Task: estimate the PBEsol on r2SCAN+rVV10 geometries result for Pmn21-HfO2 (polar orthorhombic) as a freestanding (101) slab 6 cation layers thick (Miller indices on a 3.4 × 5.1 × 3.8 Å lattice, 2 H2O per 26 Å² cell on each face, face names set by the polarization of the unrelaxed cut) (remark: not checked against measurements; the film left that phase as it relaxed, and what it became depends on the search; sensitive to the arrangement of H).
Answer: difference in vacuum energy level, positively poled face minus negatively poled face 0.09 eV